DFT results

MACE-MPA-0 (machine-learned potential) run on CoAg3Al3 (#160) finished: atomic volume = 15.8 A^3/atom
GGA-PBEsol run on Heusler ScCu2Ga (Fm-3m), (110) surface, 8.6 Å film finished: workfunction = 3.91 eV
GGA-PBEsol run on M-fergusonite LuNbO4, Gd substitutional on Lu, 1/4 substitution finished: total spin magnetic moment of the cell = 7 μB, maximum site-projected spin moment = 6.800 μB
r²SCAN run on InGa5P5As (#8), neutral P on the Ga site (site 2 of 5), 36 atoms per supercell, pure elements as reference finished: defect formation enthalpy ΔHf = 2.59 eV
r²SCAN run on ScHfIrCu (#216), Ti substitutional on Hf, 1/8 substitution finished: DOS within ~0.4 eV of EF = 0.616 states/eV per atom
HSE run on CsBrF6 (#166) finished: unit-cell edge length a = 8.110 Å, lattice parameter c = 8.174 Å, density ρ = 3.496 g/cm3, mean nearest-neighbour distance = 2.029 Å, average bond length from Cs to its 12 closest atoms = 3.268 Å
sX-LDA run on Al3As2Sb (010) surface (#31), thickness t = 12.4 Å finished: calculated minimum vertical band gap = 1.530 eV
PET-OMAD-S (machine-learned potential) run on Hf4Ti3CN6 (#160) finished: elastic constant C44 = 193.0 GPa, Poisson's ratio (Hill) = 0.238
HSE run on ScAlN2, slab model of the (001) surface, parent-cubic {100} orientation, thickness of about 8 Å, with replacement of the outermost scandium by indium finished: calculated minimum vertical band gap = 2.111 eV
HSE run on SrNi2Ga9 (P6/mmm), In substituting for Ga (2-fold site), 1 in 18 finished: DOS within ~0.4 eV of EF = 0.283 states/eV per atom
r²SCAN run on SrMgPd2Ga (#119), neutral Pd monovacancy, supercell of 25 atoms finished: DOS within ~0.4 eV of EF = 0.453 states/eV per atom
r²SCAN run on TiWN2 (P3m1), neutral Ti-on-W antisite (site 1 of 2), 32-atom cell finished: mean outward displacement of first-shell atoms from the defect site = 0.007 Å, maximum host-atom displacement = 0.066 Å
r²SCAN run on Au3InSnBi (#146), neutral Bi self-interstitial, 24 atoms per supercell, pure elements as reference (remark: doubtful: the cells may differ in a second way, such as a distortion that only some of them made, so their differences needn't come from the stated change) finished: defect formation enthalpy ΔHf = 0.63 eV
HSE run on Co2GaAl, (110) film, about 8 Å thick finished: calculated bandgap = 0.00 eV
HISS run on K2Cd3SnP4 (#8) finished: calculated bandgap = 0.38 eV
rVV10 run on ZrBrCl (#160), 2D form, 2 layers thick finished: cleaving energy = 0.36 J/m²